DFT results

Task: estimate the r2SCAN on rescaled PBEsol geometries result for a substrate-free layer, 0.43 nm thick, parallel to the (10-10) plane of Co in P63/mmc (4 atomic layers, both faces Co-terminated and cut 0.71 Å above the next layer, 300 K, current along [1-210]) (remark: not checked against measurements).
Answer: ballistic Landauer conductance per width 8.46 G₀/nm, area-normalized ballistic conductance 1.53 ×10¹⁵ S/m², area-normalized ballistic conductance relative to bulk 1.44, electrical conductivity normalized to the bulk value for the same constant relaxation time 1.45 and relative contribution of the majority spin channel to the total ballistic conductance 41 %

Q: What does PBEsol on rescaled r2SCAN geometries give for a free-standing 1.06 nm thick (110) film of IrAl in Pm-3m (5 atomic layers, with 7.9 Cl atoms/nm² adsorbed in an ordered layer on the top face, 300 K, current along [1-10]) (remark: not checked against measurements; the adsorbed atoms are so close that they probably repel and overlap)?
A: The ballistic Landauer conductance per width is 4.77 G₀/nm, the area-normalized ballistic conductance is 0.350 ×10¹⁵ S/m², the area-normalized ballistic conductance relative to bulk is 1.09, the electrical conductivity normalized to the bulk value for the same constant relaxation time is 0.664 and the ballistic conductance normalized to the clean-film value in the same crystallographic direction is 0.639.